{"formula": "K2HgCl4·H2O", "sg": "Pbam, orthorhombic", "xc": "DFT (r2SCAN)", "ΔE(VB1–VB2) [eV]": 0.00}
{"formula": "Nb2OsPtSn2", "sg": "I-42d, tetragonal", "xc": "DFT (r2SCAN)", "ΔE(VB1–VB2) [eV]": 0.00}
{"formula": "BaSiAs2", "sg": "I-42d, tetragonal", "xc": "r2SCAN+rVV10", "ΔE(VB1–VB2) [eV]": 1.17}
{"formula": "NaLiV2O6", "sg": "C2/c, monoclinic", "xc": "DFT (r2SCAN)", "ΔE(VB1–VB2) [eV]": 0.00}
{"formula": "CdRh2S4", "sg": "Fd-3m", "xc": "DFT (r2SCAN)", "ΔE(VB1–VB2) [eV]": 0.00}
{"formula": "C9H12ClN", "sg": "P-1, triclinic", "xc": "r2SCAN+rVV10", "ΔE(VB1–VB2) [eV]": 0.00}
{"formula": "BaAl2TiO6", "sg": "C2/c", "xc": "DFT (r2SCAN)", "ΔE(VB1–VB2) [eV]": 0.00}
{"formula": "C9H20Cl2O4Ti", "sg": "P-1, triclinic", "xc": "r2SCAN+rVV10", "ΔE(VB1–VB2) [eV]": 0.00}
{"formula": "Cs4MgCl6", "sg": "R-3c, rhombohedral", "xc": "r2SCAN+rVV10", "ΔE(VB1–VB2) [eV]": 0.00}
{"formula": "Rb2SrSnO4", "sg": "I-4, tetragonal", "xc": "DFT (r2SCAN)", "ΔE(VB1–VB2) [eV]": 0.00}
{"formula": "Y3Ag3TeS8", "sg": "R-3m, rhombohedral", "xc": "DFT (r2SCAN)", "ΔE(VB1–VB2) [eV]": 0.12}
{"formula": "KCd4V3O12", "sg": "Cc, monoclinic", "xc": "DFT (r2SCAN)", "ΔE(VB1–VB2) [eV]": 0.00}
{"formula": "Cs2NaAcI6", "sg": "Fm-3m, cubic", "xc": "r2SCAN+rVV10", "ΔE(VB1–VB2) [eV]": 0.00}
{"formula": "lithium metatantalate", "sg": "P4mm, tetragonal", "xc": "DFT (r2SCAN)", "ΔE(VB1–VB2) [eV]": 0.00}
{"formula": "ordered Ba0.5Ca0.5S", "sg": "R-3m, rhombohedral", "xc": "r2SCAN+rVV10", "ΔE(VB1–VB2) [eV]": 0.03}
{"formula": "C5H14Cl2N2O3Pt", "sg": "P-1, triclinic", "xc": "r2SCAN+rVV10", "ΔE(VB1–VB2) [eV]": 0.02}